DFT results

DFT-r2SCAN run on Ca2Zn7In (P-4m2) (remark: doubtful: the k-mesh, or the interpolation on it, may be too coarse) finished: unit-cell parameter a = 4.277 Å, lattice parameter c = 10.65 Å
DFT-HSE06 run on BLiMgN2(100) surface (I-4m2, tetragonal), 7.6 Å film finished: specific surface energy = 0.72 J/m^2
r²SCAN+rVV10 run on Fe3O4 (Amm2), Al substituting for Fe (site 1 of 2), 1 in 18 finished: near-Fermi-level density of states (DOS, window half-width ≈ 0.4 eV) = 0.251 states/eV per atom, spin polarization near E_F = -13.72 %, total spin moment m_s of the cell = 4.928 Bohr magnetons, maximum local spin moment = 3.823 Bohr magnetons
HISS run on Nb2Se3, Ta_Nb center (site 1 of 2) in a sheet, 1 in 14 (remark: doubtful: the cells may differ in a second way, such as a distortion that only some of them made, so their differences needn't come from the stated change) finished: near-Fermi-level density of states (DOS, window half-width ≈ 0.4 eV) = 0.221 states/eV per atom
r²SCAN+D3(BJ)-ATM run on Pd2SnTi2(0001) surface (R-3m, rhombohedral), 4.7 Å film finished: specific surface energy = 1.96 J/m^2
PET-OMAD-S (machine-learned potential) run on ScRhIn5 (P4/mmm), neutral In-on-Sc antisite, 28-atom cell, from the pure elements finished: ΔE_f = 2.42 eV
r²SCAN+SOC run on P4Pd2Sr (I4/mmm, tetragonal) finished: atomic volume = 19.4 A^3/atom
optB86b-vdW run on AgGaO2 (silver gallium oxide) (Pna21, orthorhombic), (100) slab, 13.6 Å film finished: electron affinity (EA) = 5.51 eV
DFT-PBEsol run on Al2LaPtRh (P4/nmm, tetragonal) finished: near-Fermi-level density of states (DOS, window half-width ≈ 0.2 eV) = 0.574 states/eV per atom
DFT-PBEsol run on Sc2MnRh3 (P-3m1) finished: unit-cell parameter a = 4.416 Å, lattice parameter c = 5.397 Å, ρ = 8.264 g/cm3, mean distance to the closest neighbouring atom = 2.656 Å, shortest interatomic distance d_min = 2.635 Å
PET-MAD-S 1.6 (machine-learned potential) run on AuBiCa2(110) surface (Fm-3m, cubic), 10.6 Å film finished: specific surface energy = 0.58 J/m^2
GW (G0W0@r²SCAN) run on Ag2ZnI4 (silver tetraiodozincate) (Pmn21, orthorhombic), Ga_Zn center, 1 in 4 finished: computed width of the largest electronic gap close to E_F = 1.349 eV, computed gap between the highest occupied and lowest unoccupied levels = 1.287 eV
DFT-r2SCAN run on CaGaSn (P63/mmc, hexagonal), neutral V_Ga center, 36-atom cell, from the pure elements finished: ΔE_f = 0.94 eV
r²SCAN+SOC run on BaSb2Zn2(100) surface (P4/nmm, tetragonal), 10.1 Å film finished: near-Fermi-level density of states (DOS, window half-width ≈ 0.2 eV) = 0.342 states/eV per atom
r²SCAN+rVV10 run on AgF3Rb (I4/mcm, tetragonal) finished: near-Fermi-level density of states (DOS, window half-width ≈ 0.4 eV) = 0.267 states/eV per atom
SCAN+rVV10 run on FeMg2O6Ru (R3, rhombohedral), neutral V_Mg center (site 1 of 2), 40-atom cell finished: total spin moment m_s of the cell = 30 Bohr magnetons, maximum local spin moment = 4.027 Bohr magnetons
r²SCAN0 run on CdCu2Se2SiTe2 (P1, triclinic) finished: computed band gap E_g = 2.28 eV
PBEsol+U run on AgBaLuS3 (Cmcm, orthorhombic) finished: harmonic average of the effective mass of holes over crystal directions = 0.518 m0
optB86b-vdW run on Co2HfSi2 (I4/mmm), Ir substituting for Co, 1 in 10 finished: near-Fermi-level density of states (DOS, window half-width ≈ 0.4 eV) = 0.535 states/eV per atom
DFT-r2SCAN run on Ca2Pd3Ag (R-3m), Y substituting for Ca, 12.5% Y finished: unit-cell parameter a = 5.535 Å, lattice parameter c = 13.18 Å, mean dopant-site bond length (CN = 16) = 3.236 Å, atomic volume change ΔΩ/Ω_0 = -0.065 %
DFT-PBEsol run on Tb2Fe2CSi2 (C2/m) finished: atomic volume = 14.8 A^3/atom
SevenNet-l3i5 (machine-learned potential) run on O8Sn3Sr2 (C2/m, monoclinic) finished: minimum optical phonon frequency ω_min at the Γ point (imaginary modes negative) = 105.0 cm-1
v2-sregTM run on B4Co2Ta(001) surface (Immm, orthorhombic), 6.2 Å film finished: near-Fermi-level density of states (DOS, window half-width ≈ 0.2 eV) = 0.678 states/eV per atom
DFT-HSE06 run on t-hafnium oxide, W_Hf center, 12.5% W finished: computed width of the largest electronic gap close to E_F = 2.815 eV, computed gap between the highest occupied and lowest unoccupied levels = 2.815 eV, total spin moment m_s of the cell = 2 Bohr magnetons, maximum local spin moment = 1.127 Bohr magnetons; vs observed: undoped HfO2 (monoclinic, P21/c): band gap = 5.8 eV
MACE-MPA-0 (machine-learned potential) run on Ta4Ag7PdCu4 (I4mm) finished: atomic volume = 16.1 A^3/atom
PET-MAD-S 1.6 (machine-learned potential) run on Pd7InSb2 (I4/mmm) finished: compression modulus = 126 GPa
rVV10 run on RuI3 (ruthenium(III) iodide) (P-31m, trigonal) finished: near-Fermi-level density of states (DOS, window half-width ≈ 0.4 eV) = 1.030 states/eV per atom, spin polarization near E_F = -26.63 %, maximum local spin moment = 0.514 Bohr magnetons
v2-sregTM run on SrRuNiSi2 (I-4m2), (100) surface, 8.0 Å film finished: near-Fermi-level density of states (DOS, window half-width ≈ 0.2 eV) = 0.371 states/eV per atom
vdW-DF-C09 run on PNO (I212121), As substituting for P, 1 in 12 (remark: doubtful: it includes the strain energy of another functional's geometry) finished: substitutional energy = 3.58 eV
DFT-PBEsol run on AsNa2Tl (P21/m, monoclinic) (remark: without LO-TO splitting) finished: maximum zone-center phonon frequency (no LO-TO splitting) = 190 cm-1
HISS run on Cu2NiPd3(110) surface (P4/mmm, tetragonal), 6.2 Å film finished: net magnetization = 0.32 μB/atom
vdW-DF run on Co2CsSe2 (I4/mmm, tetragonal), Zn_Co center, 10% Zn finished: near-Fermi-level density of states (DOS, window half-width ≈ 0.4 eV) = 0.781 states/eV per atom, spin polarization near E_F = -52.36 %, total spin moment m_s of the cell = 20.6 Bohr magnetons, maximum local spin moment = 1.983 Bohr magnetons